Computed values

compound & system & theory & r(Si–Ge_leaving) [Å] & magnitude of the unstable-mode frequency [1/cm] \\
\hline
TS2 (Si–Ge bond cleavage, SiGe model cluster SiH$_{2}$F-GeH$_{3}$, aqueous F⁻ etchant) & 3 further explicit waters, etchant at 1 mol/L, associative path; at this point: Si-Ge breaks & B3LYP-D4/C-PCM & 3.090 & 69 \\